Simulation summary

Zr₃Pb₂C₂ [#164], (0001) slab by r²SCAN (remark: on (0001), next to Pb) => r2SCAN H₂O(g) dissociative chemisorption barrier 1.44 eV, r2SCAN activation energy for dissociation of adsorbed H₂O 1.53 eV, r2SCAN transition-state energy for H₂O dissociation 1.44 eV, energy of dissociatively adsorbed H₂O with adjacent fragments, using the r²SCAN functional 1.04 eV